[LC-ωPBE-D3(BJ)/SMD//B3LYP-D4 with no outer waters and a literature proton hydration energy] [Pd(C3H2O4)(H2O)2] = [Pd(C3H2O4)(OH)(H2O)]⁻ + H⁺ in aqueous solution, ligand, in any protonation state: malonate (remark: the same calculation in ωB97M-V/SMD missed its lab check; the method's mean absolute error on like measurements is 4.1 log units): −log₁₀ K_a (T = 25 °C) = 7.0
[ωB97M-V/C-PCM//B3LYP-D4 with no outer waters and a literature proton hydration energy] the aqueous equilibrium [VO(C6H7O7)(OH)(H2O)]⁺ ⇌ [VO(C6H6O7)(OH)(H2O)] + H⁺, ligand, in any protonation state: citrate (remark: the same calculation in ωB97M-V/SMD missed its lab check): −log₁₀ K_a (T = 25 °C) = -8.9